Task: estimate the r²SCAN ΔSCF result for a Zn atom (neighbours O at 1.85, 1.88, 1.92 and 2.47 Å; nearest metal Ga at 2.94 Å; 3.18 Å from the defect) at interstitial H (charge +1; as a hydroxyl; nearest metals Ga at 2.4 Å, In at 2.7 Å, Zn at 2.9 Å, In at 2.9 Å and Zn at 3.2 Å) in InGaZnO4 (amorphous, low density, 4.75 g/cm³) (remark: not checked against measurements; a learned potential made the glass; without the cell's charged background, about 0.2 eV higher per unit of positive charge).
Answer: core-level Zn 2p binding-energy shift (relative to its element's mean in the defect-free film) 0.50 eV